r²SCAN shifted to the HSE06 gap predicts that PbPuO₄ (lead plutonium oxide) (Pbcm) has a refractive index at long wavelengths of 2.46, an electronic permittivity of 6.05, a refractive index at 589 nm of 3.02, a birefringence at long wavelengths of 0.043, a birefringence at 589 nm of 0.700 and an onset of direct absorption at 1 per μm of 2.08 eV.

r²SCAN+rVV10 predicts that Sr2AuBi2 (C2/m) has a colour CIELAB (L*) of 73, a colour CIELAB (a*) of -1, a colour CIELAB (b*) of 0.00 and a colour CIELAB (C*) of 1.